DFT results

formula	case	theory	remark	result
In-Ga-Zn oxide (amorphous, 4:1:1 metal atomic ratio)	O atom (bonded to 2 In and 1 Ga; 3.69 Å from the defect) at interstitial H (charge -1; as a hydroxyl; nearest metals Ga at 2.5 Å, Zn at 2.7 Å, In at 2.7 Å, Zn at 3.1 Å and In at 3.2 Å)	HSE06 on r2SCAN geometries	such values missed their lab check; a learned potential made the glass; it may ionize in a larger cell; metals trap two of the electrons, and in HSE06 such forms are almost never as stable as charge +1	C_Q (e²qQ/h) of ¹⁷O 5.20 MHz
InGaZnO4 (amorphous, low density, 5.53 g/cm³)	O atom (bonded to 1 In, 1 Ga and 2 Zn; 3.29 Å from the defect) at interstitial H (charge +1; as a hydroxyl; nearest metals Zn at 2.3 Å, Ga at 2.4 Å, Zn at 2.8 Å, Zn at 2.9 Å and Zn at 3.1 Å)	r2SCAN meta-GGA	such values missed their lab check; a learned potential made the glass; the sign means little, as η is near 1	C_Q (e²qQ/h) of ¹⁷O 2.66 MHz; quadrupolar asymmetry 0.94
amorphous ternary oxide containing indium and gallium in a mole ratio of 3 to 1	O atom (bonded to 4 In at 2.08 to 2.42 Å), quenched structure 3, no defects	r2SCAN meta-GGA	such values missed their lab check; a learned potential made the glass	C_Q (e²qQ/h) of ¹⁷O -3.23 MHz; quadrupolar asymmetry 0.35
amorphous In-Ga-Zn oxide (In:Ga:Zn = 3:1:1)	O atom (bonded to 2 In and 1 Ga; 3.29 Å from the defect) at an O vacancy holding two H (charge +2; as one H on metal and a hydroxyl; the missing O was bonded to 3 In and 1 Ga; nearest metals Ga at 1.7 Å, In at 2.3 Å, In at 2.6 Å, In at 2.9 Å and In at 3.3 Å)	HSE06 on r2SCAN geometries	such values missed their lab check; a learned potential made the glass	C_Q (e²qQ/h) of ¹⁷O 6.12 MHz
In-Ga-Zn oxide (amorphous, 1:3:2 metal atomic ratio)	O atom (bonded to 2 Ga and 1 Zn; 2.71 Å from the defect) at interstitial H (charge -1; as H on metal; nearest metals Zn at 1.9 Å, In at 1.9 Å, Ga at 2.6 Å, In at 2.8 Å and Zn at 2.8 Å)	HSE06 on r2SCAN geometries	such values missed their lab check; a learned potential made the glass; usually not the lowest form at this charge; includes a lasting rearrangement of the glass	C_Q (e²qQ/h) of ¹⁷O 4.95 MHz
amorphous ternary oxide containing indium and gallium in a mole ratio of 1 to 2	O atom (bonded to 3 In and 1 Ga at 1.82 to 2.49 Å), quenched structure 1, no defects	r2SCAN with semicore states	such values missed their lab check; a learned potential made the glass	C_Q (e²qQ/h) of ¹⁷O -1.52 MHz
In-Ga-Zn oxide (amorphous, 1:1:4 metal atomic ratio)	O atom (bonded to 1 Ga and 3 Zn; 2.59 Å from the defect) at interstitial H (charge +1; as a hydroxyl; nearest metals Zn at 2.3 Å, Zn at 2.4 Å, Zn at 2.4 Å, Zn at 2.6 Å and Zn at 2.7 Å)	r2SCAN meta-GGA	such values missed their lab check; a learned potential made the glass; includes a lasting rearrangement of the glass	C_Q (e²qQ/h) of ¹⁷O 2.38 MHz; quadrupolar asymmetry 0.50
amorphous ternary oxide containing indium and zinc in a mole ratio of 1 to 5	O atom (bonded to 4 Zn; 2.69 Å from the defect) at an O vacancy (charge 0; the missing O was bonded to 4 Zn; nearest metals Zn at 1.7 Å, Zn at 1.9 Å, Zn at 2.1 Å, Zn at 2.8 Å and Zn at 2.9 Å)	HSE06 on r2SCAN geometries	such values missed their lab check; a learned potential made the glass; it may ionize in a larger cell	C_Q (e²qQ/h) of ¹⁷O -1.83 MHz